First-principles data

r²SCAN+rVV10 gives KPb2NpBr8 (P2/m) a conduction-band effective mass of 38.00 mₑ. r²SCAN+U+rVV10 predicts that MgCr2F12 (P-1) has a conduction-band effective mass of 9.70 mₑ. r²SCAN+rVV10 gives Fr2Cd2S3 (C2/m) a conduction-band effective mass of 0.25 mₑ. r²SCAN+rVV10 predicts that Na2Cu2NpTe4 (P-1) has a conduction-band effective mass of 4.50 mₑ. r2SCAN gives CsAu (Cmcm) a conduction-band effective mass of 0.29 mₑ. r2SCAN predicts that TlFe2S2 (Cmcm) has a conduction-band effective mass of 2.20 mₑ. r2SCAN predicts that perovskite DyGaO3 has a conduction-band effective mass of 0.45 mₑ. r²SCAN+rVV10 predicts that Si(NH3)2F4 (P21/c) has a conduction-band effective mass of 0.57 mₑ. r²SCAN+rVV10 gives AgBi5Se8 (F-43m) a conduction-band effective mass of 0.31 mₑ. r²SCAN+rVV10 gives Li(H2Se)(SeH) (C2/m) a conduction-band effective mass of 0.47 mₑ. r²SCAN+rVV10 gives RbNbS6 (Cc) a conduction-band effective mass of 6.20 mₑ. r²SCAN+rVV10 predicts that Cs2HgPdCl6 (I4/mmm) has a conduction-band effective mass of 0.81 mₑ. r2SCAN gives KPr(SO4)2 (P-1) a conduction-band effective mass of 5.10 mₑ. HSE06 + spin-orbit coupling gives SrTi4(PO4)6 (R-3) a conduction-band effective mass of 23.00 mₑ. r2SCAN gives SnSbO4 (Cmmm) a conduction-band effective mass of 0.71 mₑ. r²SCAN+rVV10 gives C11H10N2O5S (P-1) a conduction-band effective mass of 6.60 mₑ.